Within vdW-DF3-opt1, Ge_C (site 2 of 4) in Al4C4Nb7Ti (space group P3m1) (25% Ge) is found to have a N(E) within ~0.4 eV of EF of 0.484 states/eV per atom. Neutral v_V (6-fold site) in S3TeVW (space group P3m1) (36-atom cell) was studied in r2SCAN+D3(BJ), where its N(E) within ~0.4 eV of EF equals 0.263 states/eV per atom, its degree of spin polarisation around EF equals -2.40 %, its total magnetization of the cell equals 3.695 μ_B and its maximum spin magnetic moment on a single atom equals 1.040 μ_B.